{"formula": "V2Tc", "sg": "Cmmm, No. 65", "xc": "DFT-r2SCAN", "ΔE_f [eV/atom]": -0.32}
{"formula": "CsBa3Ni8Ge2As6", "sg": "P4/mmm, No. 123", "xc": "DFT-r2SCAN", "ΔE_f [eV/atom]": -0.61}
{"formula": "BaBeTe2", "sg": "I4/mcm, No. 140", "xc": "r2SCAN+rVV10", "ΔE_f [eV/atom]": -1.13}
{"formula": "LiCu3ZnSi2S7", "sg": "Cc, No. 9", "xc": "DFT-r2SCAN", "ΔE_f [eV/atom]": -0.75}
{"formula": "Zr3Ta2C2N2", "sg": "P-3m1, No. 164", "xc": "DFT-r2SCAN", "ΔE_f [eV/atom]": -1.33}
{"formula": "Cu29Se16", "sg": "P-1, No. 2", "xc": "DFT-r2SCAN", "ΔE_f [eV/atom]": -0.14}
{"formula": "MgRhP", "sg": "Pnma, No. 62", "xc": "DFT-r2SCAN", "ΔE_f [eV/atom]": -0.80}
{"formula": "BaB2C2", "sg": "P4/mbm", "xc": "DFT-PBEsol", "ΔE_f [eV/atom]": -0.23}